compound, space group, theory, remark, alloy formation enthalpy from the Cm parent compounds Co5Ni4Cu3 and Co5Ni4Ag3 [meV/atom]
AgCu2Ni4Co5, #8, BEEF-vdW, doubtful: it includes the strain energy of another functional's geometry, 23.61